First-principles data

ωB97M-V//ωB97X-D3(BJ) gives gaseous W(NtBu)(NMe2)⁺ (singlet, cation of: (tert-butylimido)(dimethylamido)tungsten) (remark: a ground state's spin is unsure; spin-contaminated) a triplet energy relative to the singlet (without ZPE) of 0.13 eV.
DFT-PBEsol gives the Cd impurity on the (111) surface of Ni (Fm-3m, No. 225) (stepped (557) surface, unreconstructed, close-packed {100}-faceted steps, 12.0 Å terraces, atomic Cd adsorbed at fcc terrace sites 7.3 Å apart parallel to the step) a magnetic moment on the Cd atom of 0.0 μB.
LAK on r2SCAN geometries predicts that an In atom (neighbours O at 2.06, 2.10, 2.10, 2.28 and 2.36 Å; nearest metal Ga at 2.96 Å; 2.15 Å from the defect) at an O vacancy (charge +1; the missing O was bonded to 2 In and 1 Ga; nearest metals Ga at 1.9 Å, In at 2.1 Å, In at 3.0 Å, Ga at 3.7 Å and Ga at 3.7 Å) in InGaZnO4 (amorphous) (remark: not checked against measurements; a learned potential made the glass; it may ionize in a larger cell; the isotropic part lacks core polarization; this form is never the stable one in HSE06) has a ¹¹⁵In isotropic hyperfine coupling constant of 584 MHz, a ¹¹⁵In HFCC (smallest-magnitude principal component) of 549 MHz, a principal ¹¹⁵In hyperfine coupling constant of intermediate magnitude of 554 MHz and a ¹¹⁵In hyperfine coupling tensor principal component (largest in magnitude) of 649 MHz.
ωB97M-V//ωB97X-D3(BJ) predicts that the gas-phase dissociation SiF3(dmp)⁺ (rearranged) → SiF2(dmp) + F⁺ (dmp: 3-dimethylaminopropyl) (remark: not checked against measurements) has a ΔE_diss(0 K) of 16.43 eV.